Calculated properties

Within PBEsol, LiLaTe₂ (space group R3̄m) is found to have a bulk modulus of 34 GPa.
Within PET-MAD-S 1.6 (machine-learned potential), RaSrSTe (space group R3m) (uniaxial strain ∥ [0001]: +1%) is found to have an energy relative to the unstrained cell of 0.348 meV/atom and a uniaxial stress, positive in tension of 0.289 GPa.